Computed values

According to r2SCAN on r2SCAN+rVV10 geometries, an O atom (in C3H9O5Si; bonded to O and Si) of the adsorbed product of the step O-SiMe(OMe)2* + O3 → O-Si(OMe)2(OOOMe)* (earlier: SiMe(OMe)3 binds at O-H and loses OMe as MeOH) on (101) surface of α-cristobalite SiO2 with a single-silanol density of 4.9 nm⁻² (coverage = 0.61/nm2) (remark: the product may have lower forms; less sure, as electrons probably drifted into a level that the hole pulls down) has a Bader charge of O with the core hole (hole charge included) of -0.52 e and a Bader electrons gained by the adsorbate upon core-hole creation (overestimates the charge transfer) of 0.09. According to GGA-PBEsol, Pt2 on θ-TaN(0001) terminated by a full NH layer in place of the next N (adsorbed without reacting with the surface) (remark: the same calculation in r2SCAN+rVV10 missed its lab check; rests on an intact structure that is metastable against reacting with the surface; an idealized termination) has a ΔE(upright or heaped − flat-lying) of -0.75 eV. According to CCSD(T)//ωB97X-D3(BJ), the gas-phase insertion SiH2I2 + SiF2 → SiH2ISiF2I (remark: the same calculation in ωB97M-V missed its lab check on activation energies; its basis overbinds saddles with such heavy atoms, so the barrier is probably too low) has a 298 K activation enthalpy for the singlet channel measured from the separated-reactant asymptote of 57.0 kJ/mol. At the HSE06 on r2SCAN geometries level, an extra W atom in FSG dielectric (SiOF) (7% F) (charge state +3, EF at midgap, averaged over the lowest-energy site of each cell) (remark: not checked against measurements; the glass is a bond-switching model) shows an E_sol vs. isolated W atom of 1.50 eV. At the rev-vdW-DF2//r2SCAN+rVV10 level, the ligand transfer F* + AlCl2(CH3) → Cl* + AlFCl(CH3), which hands Cl to a top Zn atom (originally bonded to 5 F) on ZnF2(110) (1.65 nm² cell) (remark: not checked against measurements) shows a relative energy of the most stable bound configuration found, referenced to the separated reactants of -2.88 eV and a ΔEr from the lowest-energy bound state found to the separated products of 2.33 eV. According to HSE06, the vacancy-W pair (Vac(Zr)–W(Hf)) in ZrHfO4 [Pc, monoclinic] (polar orthorhombic phase, Hf and Zr in alternate (001) planes, charge -3, spin 1/2, about C1 symmetry, nucleus: Zr with 7 O at 2.04 to 2.25 Å, 3.47 Å from the atom with the most spin) (remark: hardly checked against measurements for such a metal; the isotropic part lacks core polarization) has a b(⁹¹Zr) (axial hf coupling, A∥ = a + 2b) of -0.69 MHz. At the rev-vdW-DF2 level, the band of the bend of CH bonded to two C and Mo (mixed with the C-C stretch of CH bonded to two C and Mo; the higher in wavenumber of 2 such; one mode per cell) at the reacting site before the step C5H5* + H* → CpH (earlier: CpH dissociates at a bond to H) on bare Mo(110) (1.1 nm² cell) (remark: not checked against measurements) shows an IR intensity per cell with the field normal to the surface of 0.0 km/mol. At the r²SCAN level, a Ga atom (bonded to 4 O; 3.10 Å from the defect) at interstitial H (charge +1; as a hydroxyl; nearest metals Ga at 2.5 Å, In at 2.7 Å, In at 2.9 Å, Zn at 3.1 Å and Ga at 3.1 Å) in amorphous phase of In-Ga-Zn-O with 2:3:1 cation stoichiometry (remark: such values missed their lab check; a learned potential made the glass) shows a ⁷¹Ga quadrupole coupling C_Q (eQV_zz/h) of -10.3 MHz and an electric-field-gradient (EFG) asymmetry η of 0.63. According to LDA, Sr-substituted polar orthorhombic ZrO2 with Sr on 6.25% of cation sites and 3.12% of the O sites vacant to compensate it (on a (001) polar-phase template at 0% epitaxial strain, in its own energetically favored orientation, one Zr30Sr2O62 quasirandom configuration) (remark: not checked against measurements) has a shortest cell edge in the pseudocubic setting of 5.022 Å, an intermediate pseudocubic lattice parameter of 5.081 Å and a long-axis lattice parameter of the pseudocubic cell of 5.233 Å. According to HSE06, Mg on B's site in h-BN [P63/mmc] (at the measured lattice, charge +1, spin 1, about C3v symmetry, nucleus: B with 3 N at 1.43 to 1.45 Å, 1.43 Å from the atom with the most spin, mean of 6 alike) (remark: in a test radical the isotropic part was over 25% off the all-electron value) has a boron-11 hyperfine tensor eigenvalue closest to zero of -1.20 MHz, a ¹¹B principal hyperfine component A2 (intermediate in magnitude) of -6.93 MHz, a largest-magnitude principal value of the ¹¹B hyperfine tensor of -8.75 MHz and a core spin-polarisation contribution to the ¹¹B Fermi contact term of 0.03 MHz. According to ωB97M-V/SMD//B3LYP-D4, the Al-O bond-breaking step in the wet etch of Al(OH)2(H2O)-OSi(OH)3 (cluster model of Al silicate) by aqueous HF with H3O⁺ (pathway with the new ligand coordinating to the metal first, 3 additional explicit waters, preformed etchant complex at 1 mol/L) (remark: this method missed its lab check; includes the metal's uptake of water; the metal may hold too few waters; forms with a further bridge, which can be much lower, were left out) has an electronic energy of the reactant complex relative to the isolated reactants of -155.5 kJ/mol and an E_elec(TS3, Al–O cleavage) − ΣE_elec(isolated reactants) of -126.1 kJ/mol. At the RPBE on r2SCAN geometries level, the recoil ejection of O from the surface of O/W(110) at a coverage of 21.2 atoms/nm² (outermost O coordinated to 1 W of the surface, kicked straight out along the normal, lateral cell area 0.85 nm², 0 K) (remark: the same calculation in r2SCAN missed its lab check on differences between elements' cohesive energies) shows an unrelaxed removal energy of neutral O (all atoms fixed) of 7.81 eV. At the r2SCAN on HSE06 geometries level, the Ti-P pair (Ti(Hf)–P(Si)) in zircon-type HfSiO4 (charge 0, spin 1/2, about C2v symmetry, nucleus: O with 1 Si at 1.63 Å, 1 Ti at 2.09 Å and 1 Hf at 2.21 Å, 2.09 Å from the atom with the most spin, mean of 2 alike) (remark: in a test radical the isotropic part was over 25% off the all-electron value) shows a ¹⁷O Fermi contact term of 2.46 MHz and an anisotropic ¹⁷O hyperfine coupling constant b (A∥ = a + 2b) of -1.22 MHz. According to HSE06, Li replacing Zr (Li(Zr)) in TiZrPb2O6 [R3m, rhombohedral] has a closest lithium–oxygen distance, charge state +3 of 2.09 Å, a Li off-site displacement, q = +3 of 0.23 Å, a closest lithium–oxygen distance, charge state +1 of 2.01 Å, a Li off-site displacement, q = +1 of 0.28 Å, a closest lithium–oxygen distance, charge state 0 of 1.91 Å and a Li off-site displacement, q = 0 of 0.39 Å. According to r2SCAN on HSE06 geometries, Re replacing Hf (Re(Hf)) in monoclinic HfO2 [P2_1/c, monoclinic] (charge +2, spin 1/2, about C1 symmetry, nucleus: Re with 7 O at 1.86 to 2.20 Å, part of the defect and with the most spin) (remark: transition-metal guests' couplings missed their lab check; the orbital term is left out, and may be large) has an anisotropic ¹⁸⁷Re hyperfine constant b (A∥ = a + 2b) of 218 MHz. At the optB88-vdW//rev-vdW-DF2 level, on Ru(10-11), the step Ru(cyclo-CCHCHCHCH)(C2H5)(CO)2(a) → Ru(C2H5)(CO)2(a) + cyclo-CCHCHCHCH(a) (remark: this method puts whole depositions too far uphill; a ligand is bound by another atom than usual; an adsorbate's ring lies on the surface, and has nearly left its metal) shows a ΔrE for separately adsorbed species of 0.13 eV.